When Ba2Mg2Sb2O (P63/mmc) is calculated with r2SCAN+rVV10, the m$_h$ (∥ ab) is 0.44 m_0 and the hole effective mass along [001] is 1.2 m_0.

We ran r²SCAN on CaFeAsF (P4/nmm) and found that its m$_h$ (∥ ab) is 0.48 m_0.

When Sr2GdRuO6 (P21/c) is calculated with r²SCAN, the valence-band hole effective mass at an angle of 8° to the reciprocal axis c* is 2.2 m_0, the hole effective mass along b is 4.1 m_0 and the m$_h$* (8° from a) is 4.4 m_0.

We ran r²SCAN on tetragonal Ac$_3$O$_4$At (P4/mmm, tetragonal) and found that its m$_h$ (∥ ab) is 1.5 m_0.

When monoclinic RbBiCrI$_6$ (C2, monoclinic) is calculated with r2SCAN+U+rVV10, the m* of holes at 14° from the c-axis is 30 m_0.

We ran r²SCAN on rhombohedral RbAsF$_6$ (R$\bar{3}$, rhombohedral) and found that its m$_h$ (∥ ab) is 22 m_0 and its hole effective mass along [001] is 34 m_0.

When orthorhombic BaPb$_3$Te$_4$ (Cmmm, orthorhombic) is calculated with r2SCAN+rVV10, the hole effective mass along [001] is 0.45 m_0, the hole effective mass along b is 0.56 m_0 and the effective hole mass parallel to a is 0.59 m_0.

We ran r2SCAN+U on monoclinic MgMn$_2$O$_4$ (Cc, monoclinic) and found that its hole effective mass along [001] is 1.5 m_0 and its hole effective mass along b is 3.5 m_0.